At the r2SCAN level, a CsCl-type MgLa(110) slab (11.2 Å film) shows a density of states within about 0.2 eV of the Fermi level of 1.030 states/eV per atom.
According to rVV10, a two-dimensional structure of Ge2 S1 Se1 (space group P2$_{1}$/m) (1 layer) has an electron affinity of 3.45 eV.
At the PBEsol level, the (110) surface of HfTiN2 (space group P4/mmm) (4.4 Å film) shows a mean distance to the nearest neighbour of 2.102 Å, a distance between the film's outermost nuclei of 2.313 Å and a shortest distance between two atoms of 2.086 Å.
According to revPBE, Bi1 Rh2 Sb1 Zr2 (space group R3m) has a mean electron mass of 1.68 m_e.